formula	case	functional	remark	gain of s electrons in the atom's sphere (relative to the same atom without the defect)
amorphous InGaZnO4	In atom (with a share of the trapped electrons; neighbours O at 2.18, 2.32 and 2.46 Å; nearest metal Zn at 3.08 Å; 2.35 Å from the defect) at an O vacancy holding two H (charge 0; as one H on metal and a hydroxyl; the missing O was bonded to 3 In; nearest metals In at 2.0 Å, In at 2.1 Å, In at 2.3 Å, Zn at 3.0 Å and Zn at 3.2 Å)	DFT-r2SCAN	a learned potential made the glass; it may ionize in a larger cell; includes a lasting rearrangement of the glass	0.39